DFT results

crystal; space group; method; meta-GGA (r2SCAN) adsorption energy for *H [eV]; meta-GGA (r2SCAN) adsorption energy for *Cl [eV]; r²SCAN adsorption energy difference ΔE_H* − ΔE_Cl* [eV]
PbLa3Te2; Immm; r2SCAN meta-GGA; 0.16; -2.05; 2.21